DFT results

Sn3Ge2CPb2 (space group R3m); GGA-PBEsol (remark: doubtful: the cell and its end members may not have kept one structure); energy of mixing ΔE<sub>mix</sub> (reference states: Sn<sub>3</sub>Ge<sub>3</sub>Pb<sub>2</sub> and Sn<sub>3</sub>C<sub>3</sub>Pb<sub>2</sub>, both in space group R3m): 149.1 meV/atom